{"compound": "Hf0.5Zr0.5O2/SiO2 on Si(001)", "system": "O atom (bonded to 1 Si at 1.61 Å and 1 Zr at 1.98 Å with an angle of 145°; 4.9 Å from the defect's centre; 0.4 Å into the amorphous SiO2 from the SiO2/Hf0.5Zr0.5O2 interface nearest the channel's lower face) at interstitial H (charge -1; 2.2 Å into the amorphous SiO2 from the SiO2/Hf0.5Zr0.5O2 interface nearest the channel's lower face) in a stack", "method": "HSE06 ΔSCF", "remark": "atoms' shifts narrowly missed their lab check; one small model of the interface", "ΔE_B(O 1s) relative to the same atom in the defect-free system [eV]": -0.19}
{"compound": "amorphous ternary oxide containing indium and zinc in a mole ratio of 1 to 1", "system": "O atom (of a hydroxyl; neighbours Zn at 2.01 Å (which has 4 O), Zn at 2.07 Å (5 O), In at 2.48 Å (5 O); H at 0.978 Å; 0.98 Å from the defect) at interstitial H (charge -1; as a hydroxyl; nearest metals Zn at 2.4 Å, Zn at 2.5 Å, Zn at 2.8 Å, Zn at 2.8 Å and Zn at 2.8 Å)", "method": "LAK ΔSCF on r²SCAN geometries", "remark": "a learned potential made the glass; it may ionize in a larger cell; metals trap two of the electrons, and in HSE06 such forms are almost never as stable as charge +1; without the cell's charged background, about 0.2 eV higher per unit of positive charge", "O 1s core-level shift (CLS) from the mean O binding energy in the pristine film [eV]": 1.21}
{"compound": "clean GaN(10-10)", "system": "O atom (bonded to C; one of 5 alike) of intact adsorbed Mo(CO)6, adsorption density 1.01 nm⁻²", "method": "r²SCAN ΔSCF on r²SCAN+rVV10 geometries", "remark": "not checked against measurements", "shift in O 1s binding energy from O bonded to C in gaseous hexacarbonylmolybdenum [eV]": -1.24, "initial-state part of the O 1s shift (relative to O bonded to C in gaseous hexacarbonylmolybdenum) [eV]": 0.35, "final-state (screening) part of the O 1s shift (relative to O bonded to C in gaseous hexacarbonylmolybdenum) [eV]": -1.59}
{"compound": "TiN(001)/m-ZrO2(010)/TiN(001) stack with 5.5 extra O atoms per nm²", "system": "O atom (bonded to 1 Al at 1.71 Å and 2 Zr at 1.99 to 2.74 Å; bonded to the added Al; 2.1 Å into the monoclinic ZrO2(010) from the electrode's outer plane) at Al on Ti's site (1.0 Å outside the electrode's outer plane) in a stack", "method": "PBEsol ΔSCF on r²SCAN geometries", "remark": "atoms' shifts narrowly missed their lab check; one small model of the interface; atoms move off their sites", "ΔE_B(O 1s) relative to the same atom in the defect-free system [eV]": 0.46, "initial-state contribution to the O 1s core-level shift relative to the same atom without the defect [eV]": -0.31, "final-state contribution to the O 1s core-level shift relative to the same atom without the defect [eV]": 0.77}
{"compound": "amorphous Al2O3 on amorphous InGaZnO4", "system": "O atom (bonded to 1 O at 1.45 Å and 2 Zn at 2.15 to 2.17 Å; bonded to the added O; 5.4 Å into the amorphous InGaZnO4 from the interface) at interstitial O (charge 0; 5.3 Å into the amorphous InGaZnO4 from the interface) in a stack", "method": "PBEsol ΔSCF on HSE06 geometries", "remark": "atoms' shifts narrowly missed their lab check; one small model of the interface; includes a wider rearrangement of the stack", "ΔE_B(O 1s) relative to the same atom in the defect-free system [eV]": 1.44, "initial-state contribution to the O 1s core-level shift relative to the same atom without the defect [eV]": 1.14, "final-state contribution to the O 1s core-level shift relative to the same atom without the defect [eV]": 0.30}
{"compound": "amorphous In-Ga-Zn oxide (In:Ga:Zn = 3:1:2)", "system": "O atom (neighbours Ga at 1.93 Å (which has 4 O), Zn at 1.98 Å (4 O), In at 2.27 Å (5 O), In at 2.31 Å (6 O); 2.77 Å from the defect) at an O vacancy (charge +2; the missing O was bonded to 2 In, 1 Ga and 1 Zn; nearest metals In at 1.9 Å, Ga at 2.0 Å, In at 2.6 Å, In at 2.9 Å and Zn at 3.2 Å)", "method": "r²SCAN ΔSCF", "remark": "not checked against measurements; a learned potential made the glass; includes a lasting rearrangement of the glass; without the cell's charged background, about 0.2 eV higher per unit of positive charge", "O 1s core-level shift (CLS) from the mean O binding energy in the pristine film [eV]": 0.72}
{"compound": "amorphous In-Ga oxide (In:Ga = 1:1)", "system": "O atom (neighbours In at 2.04 Å (which has 5 O), In at 2.05 Å (5 O), In at 2.22 Å (5 O); 2.55 Å from the defect) at an O vacancy holding one H (charge -1; as H on metal; the missing O was bonded to 3 In and 1 Ga; nearest metals In at 1.6 Å, Ga at 1.7 Å, In at 2.4 Å, In at 2.4 Å and Ga at 3.6 Å)", "method": "r²SCAN ΔSCF", "remark": "not checked against measurements; a learned potential made the glass; metals trap two of the electrons, and in HSE06 such forms are almost never as stable as charge +1; without the cell's charged background, about 0.2 eV higher per unit of positive charge", "O 1s core-level shift (CLS) from the mean O binding energy in the pristine film [eV]": -0.68}
{"compound": "Ge(100)-p(2×2) (clean, buckled dimers)", "system": "O atom (bonded to C and Si; one of 3 alike) of intact adsorbed Si(OEt)4, adsorption density 0.78 nm⁻²", "method": "HSE06 ΔSCF on r²SCAN+rVV10 geometries", "remark": "not checked against measurements", "O 1s core-level shift (CLS) referenced to O bonded to C and Si in gas-phase tetraethoxysilane [eV]": 0.06}
{"compound": "hydroxyl-terminated hexagonal La2O3(0001) with a surface OH density of 10.0 nm⁻²", "system": "O atom (in C2H3O2; bonded to C, and to 2 La of the surface; accepting an H bond from O) of the adsorbed product of the step OH* + AcOH → OAc* + H2O, adsorption density 0.83 nm⁻²", "method": "PBEsol ΔSCF on r²SCAN+rVV10 geometries", "remark": "not checked against measurements; one of several forms of this termination; the surface is metastable, as it has a lower form; the product may have lower forms; a little less sure, as it converged slowly", "E_B(O 1s) − E_B(O 1s, O bonded to C in AcOH gas) [eV]": -2.60}
{"compound": "a-InGaZnO (In:Ga:Zn = 2:3:1)", "system": "O atom (neighbours Ga at 1.82 Å (which has 4 O), Ga at 1.82 Å (4 O), Zn at 2.15 Å (5 O); 2.85 Å from the defect) at interstitial H (charge -1; as H on metal; nearest metals In at 1.8 Å, In at 2.1 Å, Ga at 2.7 Å, Ga at 2.8 Å and In at 3.2 Å)", "method": "HSE06 ΔSCF on r²SCAN geometries", "remark": "not checked against measurements; a learned potential made the glass; the structure isn't a minimum in HSE06; usually not the lowest form at this charge; includes a lasting rearrangement of the glass; without the cell's charged background, about 0.2 eV higher per unit of positive charge", "O 1s core-level shift (CLS) from the mean O binding energy in the pristine film [eV]": 0.11}
{"compound": "a-InGaZnO (In:Ga:Zn = 1:4:1)", "system": "O atom (neighbours Ga at 1.81 Å (which has 4 O), Zn at 1.89 Å (4 O), Zn at 1.98 Å (5 O)), defect-free, melt-quenched sample 5", "method": "r²SCAN ΔSCF", "remark": "not checked against measurements; a learned potential made the glass", "O 1s core-level shift (CLS) from the mean O binding energy in the pristine film [eV]": -0.36}
{"compound": "rutile SnO2(110) bearing terminal and bridging OH at 4.7 and 4.7 nm⁻² respectively", "system": "O atom (in CH4GaO; bonded to H and Ga; accepting an H bond from O, donating an H bond to O) of the adsorbed product of the step O-GaMe2* + H2O → O-GaMe(OH)* + CH4 (earlier: GaMe3 binds at O-H and loses Me as CH4), adsorption density 0.78 nm⁻²", "method": "HSE06 ΔSCF on r²SCAN+rVV10 geometries", "remark": "not checked against measurements; the product may have lower forms", "O 1s XPS peak shift in binding energy, referenced to O with 2 bonded H neighbours in H2O vapour [eV]": -3.28}